compound & space group & system & theory & remark & surface formation energy [J/m²] & lab value \\
\hline
rhombohedral Al$_{4}$C$_{3}$ & R$\bar{3}$m, rhombohedral & (11$\bar{2}$0) slab, slab thickness = 5.0 Å & DFT-LDA & doubtful: it includes the strain energy of another functional's geometry & 2.33 & - \\
Cd$_{2}$S$_{2}$SeZn & Imm2, orthorhombic & (100) slab, slab thickness = 6.1 Å & PBE+D3(BJ) & doubtful: it includes the strain energy of another functional's geometry & 0.58 & - \\
Fe$_{2}$Ni intermetallic & C2/m, monoclinic & (100) slab, slab thickness = 18.4 Å & PET-OMat-S (machine-learned potential) & - & 2.06 & - \\
tetragonal BaO2 & I4/mmm & (001) surface, 3.5 Å film & MS2 & doubtful: it includes the strain energy of another functional's geometry & 0.34 & - \\
anatase O$_{2}$Ti & I4$_{1}$/amd, tetragonal & (110) slab, slab thickness = 4.0 Å & PBE+U & doubtful: it includes the strain energy of another functional's geometry & 1.67 & O2Ti (anatase, I41/amd): mean surface energy = 0.7 J/m² \\
GeO$_{4}$Sn & I4$_{1}$/a, tetragonal & (001) slab, slab thickness = 10.9 Å & SevenNet-l3i5 (machine-learned potential) & - & 0.40 & - \\
niobium tungsten titanium carbide (NbW$_{3}$Ti$_{2}$C$_{6}$) & C2/m, monoclinic & (010) slab, slab thickness = 9.2 Å & PET-OMAD-S (machine-learned potential) & - & 3.00 & - \\
rhombohedral Bi & R-3m & (11-20) surface, 11.5 Å film & GGA-PBE & - & 0.35 & Bi (phase not stated): mean surface energy = 0.55 J/m² (523 K, approximate value) \\
NbW2Si6 & C2/m & (001) surface, 13.5 Å film & PET-OMAD-S (machine-learned potential) & - & 2.71 & - \\
2H-BaMnO$_{3}$ & P6$_{3}$/mmc, hexagonal & (11$\bar{2}$0) slab, slab thickness = 11.5 Å & GGA-PBEsol & not the ground state; doubtful: it includes the strain energy of another functional's geometry & 0.91 & - \\
vanadium niobium nitride (VNbN$_{2}$) & Cmc2$_{1}$, orthorhombic & (110) slab, slab thickness = 7.9 Å & DFT-LDA & doubtful: it includes the strain energy of another functional's geometry & 3.45 & - \\
Ti & Fm-3m & (110) surface, 5.7 Å film & PW91 & doubtful: it includes the strain energy of another functional's geometry & 1.86 & Ti (phase not stated): mean surface energy = 1.69 J/m² (at melting point) \\
Heusler TiCo2Sn & Fm-3m & (110) surface, 6.4 Å film & CHGNet 0.3.0 (machine-learned potential) & - & 0.88 & - \\
zuktamrurite (FeP$_{2}$) & - & (010) slab, slab thickness = 11.2 Å & GGA-PBEsol & doubtful & 2.06 & - \\
tin lead sulfide (Sn$_{2}$PbS$_{3}$) & P$\bar{3}$m1, trigonal & (10$\bar{1}$0) slab, slab thickness = 10.8 Å & PET-MAD-S 1.6 (machine-learned potential) & - & 0.27 & - \\
BeCd$_{4}$Se$_{2}$Te$_{3}$ & Cm, monoclinic & (010) slab, slab thickness = 8.6 Å & LAK & doubtful: it includes the strain energy of another functional's geometry & 0.28 & - \\
InGaAsSb & P3m1 & (11-20) surface, 8.6 Å film & vdW-DF-cx & doubtful: it includes the strain energy of another functional's geometry & 0.54 & - \\
rock-salt OSr & Fm$\bar{3}$m, cubic & (110) slab, slab thickness = 9.1 Å & GGA-PBEsol & - & 1.29 & - \\
GeRu$_{2}$Si & P2$_{1}$, monoclinic & (100) slab, slab thickness = 9.6 Å & MACE-MPA-0 (machine-learned potential) & - & 1.75 & - \\
B6P & R-3m & (0001) surface, 7.9 Å film & PBE+D3(BJ) & doubtful: it includes the strain energy of another functional's geometry & 3.25 & - \\
gallium aluminum phosphide (GaAlP$_{2}$) & P3m1, trigonal & (11$\bar{2}$0) slab, slab thickness = 5.8 Å & r²SCAN & - & 0.94 & - \\
tantalum niobium nitride (TaNbN$_{2}$) & Imm2, orthorhombic & (100) slab, slab thickness = 8.9 Å & GGA-PBE & - & 2.96 & - \\
δ-Ni2Al3 & P-3m1 & (0001) surface, 19.7 Å film & MEAM (force field) & - & 1.17 & - \\
wurtzite CdS & P6$_{3}$mc, hexagonal & (10$\bar{1}$0) slab, slab thickness = 10.7 Å & GGA-PBEsol & - & 0.39 & - \\